DFT results

compound	symmetry	functional	result
Ru2TaMg	Fm-3m, No. 225	DFT-LDA	ΔH_f -0.31 eV/atom
Tl2GeCl5Br	I4mm, No. 107	B3PW91	atomic volume 29.2 Å³/atom